Calculated properties

According to r2SCAN + SOC, rhombohedral ordered Mg₀.₂Cd₀.₈S (R3m, rhombohedral) has an a-axis Seebeck coefficient α_a (undoped, T = 900 K) of -682 uV/K and an intrinsic c-axis thermopower at 900 K of -972 uV/K.
According to r2SCAN + SOC, monoclinic CaScFe₂Si₂C (Cm, monoclinic) has a MAE/V of 0.039 MJ/m³ and an anisotropy energy E_ani of 0.013 meV per magnetic atom.